DFT results

HISS gives a Ga vacancy near the Al2O3/In0.5Ga0.5As(001) (As-terminated) interface (2.4 Å into the In0.5Ga0.5As from interface 1, the upper As-terminated (001) face of In0.5Ga0.5As against Al2O3, site bonded to 4 As) (remark: one site in one model; shallow levels aren't counted; the defect moves or rebonds away from this site; includes a wider rearrangement of the stack) a lowest-energy charge state with the Fermi level at the In0.5Ga0.5As valence band edge of 1 e and a lowest-energy charge state with the Fermi level at the In0.5Ga0.5As CBM of -1 e. TASK predicts that an As vacancy with added H near the interface of pseudomorphic In0.5Ga0.5As on InP(001) (0.8 Å into the In0.5Ga0.5As from interface 1) (remark: one site in one model; shallow levels aren't counted) has a lowest-energy charge state with the Fermi level at the In0.5Ga0.5As valence band edge of 0.00 e and a lowest-energy charge state with the Fermi level at the In0.5Ga0.5As CBM of -1 e.